formula & space group & case & method & remark & result \\
\hline
clean Cu(111) surface & - & reaction Ru(EtCp)2 → C14H17Ru* + H* (by C-H scission; Ru(EtCp)2 = bis(ethylcyclopentadienyl)ruthenium) at a full inhibitor layer of hexafluoroacetylacetone (enol) (bound by Hhfac → C5HO2F6* + ½ H2; 2.7 per nm²), less one molecule per cell,, 1.48 nm² surface unit cell, gas-phase pressure of 10 Pa & transition-state theory on optB88-vdW//r²SCAN+rVV10 & not checked against measurements; an unconfirmed saddle; the inhibitors move aside, over an unknown barrier; with estimated vibrations & k_B T² d ln k/dT for the reaction from the adsorbed state at 250 °C 1.71 eV; log10 of the forward rate constant from the adsorbed state (s⁻¹) at 250 °C -2.6; log10 of the rate constant of the reverse reaction in s⁻¹ at 250 °C 3.0; lg of the reactive collision probability at the surface at 250 °C -7.3 \\
amorphous HfO2 with 6.7 OH/nm² & - & (cyclopentadienyl)tris(dimethylamido)hafnium adsorbed on a full inhibitor layer of butanethiol (bound by BuSH + OH* → C4H9S* + H2O; 3.3 per nm²), less one molecule per cell,, A = 1.19 nm² per cell & r²SCAN+rVV10 & one patch of a glass that a learned potential made & shortest C–H distance between the molecule and the surface (C in the molecule, H in the surface) 2.12 Å; precursor Hf height above the top non-hydrogen atom of the undisturbed layer 2.1 Å; adsorbate net charge from Bader analysis 0.02 e \\
tetragonal (P42/nmc) Hf0.75Zr0.25O2 with uncompensated vacancies on 1.56% of the O sites & - & stress-free, one quasi-random Hf24Zr8O63 cell & r²SCAN+rVV10 & this method missed its lab check & ΔE vs. Pca2_1 64.2 meV per formula unit \\
clean Ru(0001) surface & - & Cl atom (bonded to Hf, and to Ru of the surface; one of 3 alike) of intact adsorbed HfCl4, adsorbed at an areal density of 0.99/nm² & r²SCAN ΔSCF on r²SCAN+rVV10 geometries & not checked against measurements & Cl 2p3/2 binding energy shift relative to Cl bonded to Hf in gas-phase HfCl4 (work function of the adsorbate-free surface added) -2.51 eV; initial-state term of ΔE_B(Cl 2p3/2) relative to Cl attached to Hf in HfCl4 gas, after adding the work function Φ of the adsorbate-free surface 0.15 eV; Cl 2p3/2 core-level shift minus its initial-state part, both relative to Cl bonded to Hf in gas-phase HfCl4 and with the adsorbate-free surface work function added -2.66 eV \\
indium gallium oxide (amorphous, 1 In per 5 Ga) & - & Ga atom (neighbours O at 1.88, 1.88, 1.93 and 1.97 Å; H at 1.69 Å; nearest metal Ga at 2.79 Å; 1.69 Å from the defect) at interstitial H (charge -1; as H on metal; nearest metals Ga at 1.7 Å, Ga at 1.8 Å, Ga at 2.3 Å, Ga at 2.8 Å and In at 3.3 Å) & r2SCAN & not checked against measurements; a learned potential made the glass; usually not the lowest form at this charge; without the cell's charged background, about 0.2 eV higher per unit of positive charge; with the core hole its sign may differ & initial-state gallium 1s core-electron binding energy minus its mean value in the film without defects -0.28 eV; initial-state chemical shift of the Ga 1s XPS binding energy from the same atom's defect-free value -0.48 eV \\
wurtzite Al0.67Sc0.33N with Mg on 4.17% of the cation sites and Ti on 4.17% of the cation sites & - & stress-free, one quasi-random Al28Sc16Ti2Mg2N48 cell & LDA & - & piezoelectrically stiffened longitudinal sound velocity along the c axis 8.20 km/s \\
amorphous InGaZnO4 (cooled at 270 K/ps) & - & O atom (bonded to 2 Ga and 1 Zn; 2.90 Å from the defect) at an O vacancy (charge +2; the missing O was bonded to 1 In, 1 Ga and 2 Zn; nearest metals In at 2.2 Å, Ga at 2.4 Å, Zn at 2.4 Å, Zn at 2.5 Å and In at 3.6 Å) & HSE06 on r²SCAN geometries & such values missed their lab check; a learned potential made the glass & ¹⁷O quadrupolar coupling constant C_Q 5.41 MHz \\
α-cristobalite SiO2(101) with 4.9 Q³ silanols/nm² & - & surface O atom (bonded to Si, and to Al of the adsorbate; 0.3 Å below the adsorbate-free surface's top heavy atom) beside the adsorbed product of the step O-AlMe2* + H2O → O-AlMe(OH)* + CH4 (earlier: AlMe3 monomer binds at O-H and loses Me as CH4), adsorbed at an areal density of 0.61/nm² & r²SCAN ΔSCF on r²SCAN+rVV10 geometries & its lab check passed, but had no case like this; the product may have lower forms & O 1s XPS peak position on a binding-energy scale zeroed at the adsorbate-free surface's vacuum level and calibrated with one measured line 536.80 eV; ΔBE(O 1s) vs. the substrate peak -1.18 eV; initial-state O 1s chemical shift referenced to the substrate signal -1.14 eV; final-state (screening) contribution to the O 1s binding energy shift from the substrate line -0.04 eV \\
polar o-ZrO2 co-doped on the cation sublattice with La (12.5%) and Ta (12.5%) & - & fully relaxed, one Zr24La4Ta4O64 SQS, lowest unconstrained polarization switching pathway found for 32 f.u. & r²SCAN+rVV10 & not checked against measurements; the polar phase is strongly distorted & energy barrier to polarisation reversal, ΔE_b 1.2 meV per formula unit \\
MoOCl4 adsorbed on bare TiSi2(001), Strukturbericht type C54 & - & coverage 0.64 per nm², reacted: split into MoCl2 (on Si and Ti), O (on Si and Ti) and 2 × Cl (on Ti), 1 Mo-O and 2 Mo-Cl bonds opened & r²SCAN+rVV10 & not checked against measurements; the thin slab distorts; the surface is metastable, as it has a lower form; other products may be lower & reactive adsorption energy from the gas (negative if exothermic) -7.63 eV \\
Al7BN8 & Cm & Ta on B's site, an ordered alloy & r²SCAN with HSE06 band edges & spin-orbit coupling matters here, and is left out; less sure for a partly filled d or f shell; the host's gap may be too narrow & trap level E_t − E_v (2+/1+) 3.13 eV; trap depth E_c − E_t (2+/1+) 1.96 eV; trap level E_t − E_v (1+/0) 3.73 eV; trap depth E_c − E_t (1+/0) 1.35 eV \\
pseudomorphic osmium on the bare (0001) surface of θ-phase TaN terminated by tantalum & - & 3 ML & r²SCAN+rVV10 & the slab's magnetism may be an artefact & electronic work function (EWF) 5.14 eV; shortest interfacial bond length to substrate Ta 2.84 Å; Bader charge per atom in the first layer -0.50 e; size of the outermost atomic layer's Hirshfeld spin moment, per atom 0.00 μ_B; d-band center of the top layer relative to the Fermi level -1.58 eV \\
an interstitial N2 molecule in amorphous In-Ga-Zn oxide (In:Ga:Zn = 3:1:2) & - & charge 0, as an N2 molecule, with N bonded to no metal, and N bonded to In at 2.47 Å & r2SCAN & a learned potential made the glass & interatomic distance in the N–N bond 1.099 Å; largest harmonic vibrational wavenumber with only the defect atoms free to move 2312 1/cm; mean atoms-in-molecules (AIM) charge of that nitrogen -0.10 e \\
RuAl(110) surface carrying 4.0 Cl atoms per nm² on its terrace & - & etch step *AlCl2 + *Cl → AlCl3(g) (the Al is an adatom, and takes Cl from the terrace), surface area of 1.00 nm² per cell & transition-state theory on RPBE//r²SCAN+rVV10 & not checked against measurements; its electronic state is in doubt; r2SCAN+rVV10's magnetism here may be an artefact; the products lie above the transition state & log10 of the first-order rate constant k (s⁻¹) for crossing the barrier at 25 °C 8.6; log10 of the first-order rate constant k (s⁻¹) for crossing the barrier at 250 °C 10.4; log10 of the first-order rate constant k (s⁻¹) for crossing the barrier at 600 °C 11.3 \\
C6* (ring) → C6* (chain) on Mo(110) & - & chain-C6: a chain of bare carbon atoms, ring-C6: a ring of bare carbon atoms & harmonic transition-state theory on RPBE//rev-vdW-DF2 & the saddle has no imaginary mode on a rigid slab; the barrier may be too low, as DFT didn't follow the whole path & log10(k_1/s⁻¹), forward step, T = 200 °C 5.7; log10(k_1/s⁻¹), forward step, T = 300 °C 7.1; log10(k_1/s⁻¹), forward step, T = 400 °C 8.0; log10 of the reverse rate coefficient in s⁻¹ at 300 °C -3.7 \\
the (121) twin boundary in MnP-type NiSi & - & - & r2SCAN & not checked against measurements & work of separation 3.02 J/m² \\
gaseous V(O)Me2 & - & name: dimethyloxovanadium & PBE0-D3(BJ)//ωB97X-D3(BJ) & not checked against measurements & vertical ionization potential 8.48 eV; adiabatic ionization potential 8.15 eV; vertical electron affinity 0.87 eV; adiabatic electron affinity (EA_a) 1.57 eV; vertical detachment energy of the anion 1.95 eV \\
HfZrO4 & P21 & Ti on Zr's site, an ordered alloy & r²SCAN with HSE06 band edges & the carriers may be the host's own; a charge may not be stable; this method missed its lab check & highest thermodynamically stable charge state 2 e \\
monoclinic Ga2O3 & - & oxygen-site vacancy paired with an indium substitutional on gallium, q = 0, sites: O (3 Ga at 1.84–1.94 Å) and Ga (4 O at 1.84–1.87 Å) & r2SCAN & - & Ga Bader charge (one atom, 2.1 Å from the defect center) 1.40 e; ⟨q_Bader⟩ over 3 O atoms at 2.5 Å from the defect centre -1.29 e; Ga Bader charge (one atom, 2.6 Å from the defect center) 1.87 e; ⟨q_Bader⟩ over 2 O atoms at 2.8 Å from the defect centre -1.31 e; O Bader charge (one atom, 3.0 Å from the defect center) -1.31 e; ⟨q_Bader⟩ over 3 O atoms at 3.1 Å from the defect centre -1.30 e \\
aqueous-phase [CeCl2(H2O)7]+ & - & capped square antiprismatic, doublet & B3LYP-D4/C-PCM with no outer waters & - & minimum Ce–Cl bond length 2.917 Å; maximum bond length r_max(Ce–Cl) 3.008 Å; shortest Ce–OH2 bond length 2.590 Å; longest Ce–water bond distance 2.623 Å \\
polar orthorhombic (Pca21) ZrO2 with Ca on 3.12% of the cation sites and compensating vacancies on 1.56% of the O sites & - & (111) film at -3% biaxial strain, one quasi-random Zr31CaO63 cell, uniform polarization reversal with oxygen crossing the cation planes, through Pbcm & HSE06 on r²SCAN+rVV10 geometries & - & computed band gap E_g (at the transition state) 4.8 eV \\
(111) face of silicon with every top atom singly terminated by hydrogen and a subsequent HF loading of 1.7 nm⁻² & - & recoil ejection of SiHF2 from the surface, whole SiHF2 group kicked along the outward surface normal, 1 Si–Si bond to the surface, group's Si atom 0.65 Å below the topmost atom, 1.15 nm² cell, 0 K & r²SCAN molecular dynamics & this method missed its lab check on differences between elements' cohesive energies; the threshold for a recoil of one of its atoms alone could be quite different & recoil ejection threshold 4.28 eV; E_th(recoil)/E_removal(frozen atoms) 1.44 \\
gas-phase dissociation BEtCl2 → BCl2 + C2H5 & - & - & B2GP-PLYP-D3(BJ)//ωB97X-D3(BJ) & not checked against measurements & D_0 4.31 eV \\
gas-phase reaction InF2Cl → InF2 + Cl & - & - & CCSD(T)//PBE0-D3(BJ) & not checked against measurements & enthalpy of bond dissociation at 298 K 348.2 kJ mol⁻¹ \\
amorphous multicomponent oxide with In, Ga and Zn cations in a mole ratio of 5:1:3 & - & Zn atom (bonded to 4 O; 2.77 Å from the defect) at interstitial H (charge -1; as H on metal; nearest metals In at 2.0 Å, In at 2.1 Å, In at 2.3 Å, Zn at 2.8 Å and Ga at 3.4 Å) & r2SCAN & such values missed their lab check; a learned potential made the glass; usually not the lowest form at this charge & QCC C_Q for Zn-67 22.0 MHz; η (EFG) 0.30 \\
gaseous Fe(C2Me2)(CO)3 & - & name: (2-butyne)tricarbonyliron & PBE0-D3(BJ)//ωB97X-D3(BJ) & not checked against measurements; a ground state's spin is unsure & adiabatic ionization potential 7.09 eV \\
Ir(CF3C(O)CC(CF3)O)(CO)2/Ir(211) & - & - & RPBE//rev-vdW-DF2 & the same calculation in rev-vdW-DF2 missed its lab check; some starts fell apart, so it may be short-lived & formation energy w.r.t. Ir(s) + CH4(g) + H2O(g) + HF(g) + H2(g) 14.43 eV \\
YSn2 & Cmcm, No. 63 & geometry optimized at the r²SCAN level, axis convention c < a < b & r²SCAN + SOC & - & a-axis ρ₀λ figure of merit in the constant-mean-free-path approximation 17.8 ×10⁻¹⁶ Ω m²; b-axis ρ₀λ figure of merit in the constant-mean-free-path approximation 21.7 ×10⁻¹⁶ Ω m²; ρ₀λ product along c (constant mean free path approximation) 12.5 ×10⁻¹⁶ Ω m²; resistivity × mean free path (constant MFP, based on direction-averaged conductivity) 16.5 ×10⁻¹⁶ Ω m² \\
4H-SiC (P63mc) doped with boron to 1.0×10²¹ cm⁻³ (2.08% of the silicon sites) & - & neutral impurity under periodic boundary conditions, hexagonal-layer site surrounded by 4 C, site-symmetry group 3m, cell held at the undoped r2SCAN lattice, without spin-orbit coupling & LAK on r²SCAN geometries & not checked against measurements; another form is close in energy, and other methods may prefer it & Fermi energy measured down from the top of the valence band in the dopant-free host with as many holes and a uniform neutralizing background 0.165 eV \\
gaseous VMe4 & - & name: tetramethylvanadium & binary-encounter-Bethe (BEB) theory on Hartree-Fock orbitals with an ωB97M-V threshold & not checked against measurements; Hartree-Fock's electronic state may differ from DFT's & maximum total electron ionization cross section σ_max 15.9 Å²; energy of the electron-impact ionisation cross-section maximum 74 eV \\
an extra Ru atom in hydrogenated amorphous silicon carbide (SiC:H) with 42% H & - & charge -1, Fermi level at mid-gap, mean over cells' lowest sites & DD-PBE0 on r²SCAN geometries & not checked against measurements; the glass is a bond-switching model & solution energy referenced to the isolated Ru atom -3.78 eV \\
amorphous In-Ga-Zn oxide (In:Ga:Zn = 2:1:1) & - & In atom (bonded to 5 O; 3.02 Å from the defect) at interstitial H (charge +1; as a hydroxyl; nearest metals Ga at 2.5 Å, Zn at 2.6 Å, In at 2.7 Å, Zn at 2.8 Å and In at 3.0 Å) & r2SCAN & such values missed their lab check, which had only other elements; a learned potential made the glass; includes a lasting rearrangement of the glass & ¹¹⁵In NQCC (C_Q) 201 MHz; η (EFG) 0.77 \\